Task: estimate the DFT (r2SCAN) result for cubic ordered Hf₀.₅Zr₀.₅Mo₂ in F4̄3m.
Answer: product of λ and the phonons' mean square energy in r2SCAN 126 meV² and logarithmic mean energy of the phonons that couple in r2SCAN 18.7 meV

Task: estimate the DFT (r2SCAN) result for eta-Ti₃NiAl₂N.
Answer: bulk modulus 177 GPa